{"compound": "the gas-phase dissociative electron attachment e⁻ + B(SiH3) → B⁻ + SiH3", "method": "PBE0-D3(BJ)//ωB97X-D3(BJ)", "remark": "not checked against measurements; a structure keeps a stray imaginary mode", "thermochemical onset at 0 K [eV]": 2.00}
{"compound": "the gas-phase reaction WCp2H2 + H2O → WCp2H(OH) + H2", "method": "ωB97M-V//PBE0-D3(BJ)", "remark": "not checked against measurements; the barrier from the reactants' complex may be much higher", "ΔH^‡ at 298 K for one step, referenced to isolated reactants [kJ mol⁻¹]": 214.1, "single-step Gibbs energy of the transition state relative to separated reactants at 298 K and 1 bar [kJ mol⁻¹]": 258, "single-step Gibbs energy of the transition state relative to separated reactants at 500 K and 1 bar [kJ mol⁻¹]": 288, "single-step Gibbs energy of the transition state relative to separated reactants at 700 K and 1 bar [kJ mol⁻¹]": 317}
{"compound": "reaction Ir(PF3)4* → Ir(PF3)3* + PF3* on Si-terminated IrSi(011) (axes b < a < c)", "method": "harmonic transition-state theory on RPBE//rev-vdW-DF2", "log10 k_fwd (s⁻¹) at 200 °C": 10.7, "log10 k_fwd (s⁻¹) at 300 °C": 11.0, "log10 k_fwd (s⁻¹) at 400 °C": 11.2, "log10(k_rev/s⁻¹) at 300 °C, per site at unit coverages": -10.4}
{"compound": "the aqueous equilibrium [SbF(OH)5]⁻ + HF ⇌ [SbF2(OH)4]⁻ + H2O", "method": "ωB97M-V/SMD//B3LYP-D4 with 12 explicit outer waters plus a DLPNO-CCSD(T) correction found without them", "remark": "not checked against measurements, and ωB97M-V/SMD's mean absolute error on binding constants is 1.8 log units", "log_10 K (25 °C)": 4.6}
{"compound": "the gas-phase reaction Ru(C2Me2)(CO)4 → Ru(CO)4 + butyne", "system": "C2Me2: 2-butyne, butyne: 2-butyne", "method": "PBE0-D3(BJ)", "initial-state Ru-C bond length for the ligand that is lost [Å]": 2.195, "total Wiberg-Mayer bond index to the leaving ligand": 0.78, "q_Bader(leaving ligand) in the reactant [e]": -0.16, "electronic bond dissociation energy without fragment relaxation [kJ mol⁻¹]": 252}
{"compound": "Σ67 (776)[1-10] symmetric tilt grain boundary in bcc W", "method": "PBEsol + SOC + Landauer transport", "remark": "the same calculation in r2SCAN missed its lab check", "area-normalized resistance [fΩ m²]": 1.53, "average probability of electron reflection [%]": 54.7, "ballistic Landauer conductance per unit area [×10¹⁵ S/m²]": 0.3586}
{"compound": "α-SnO", "space_group": "P4/nmm", "system": "interstitial P, in the growth that favours it most, with chemical potentials relative to the elements of -1.46 eV for P", "method": "r2SCAN+rVV10 with HSE06 band edges", "remark": "an unsure finite-size correction; a lower state may be missing; not checked against measurements", "energy of formation for net charge -1 with the electron chemical potential at the VBM [eV]": 3.94, "defect formation enthalpy with the Fermi energy at midgap [eV]": 3.81}
{"compound": "HCHO on Co/Si-terminated CoSi(100)", "method": "detailed balance with unit sticking on optB88-vdW//rev-vdW-DF2", "remark": "the same calculation in rev-vdW-DF2 missed its lab check on binding energies", "lg(k_des/s⁻¹) at T = 200 °C": 2.3, "lg(k_des/s⁻¹) at T = 300 °C": 4.9, "lg(k_des/s⁻¹) at T = 400 °C": 6.6}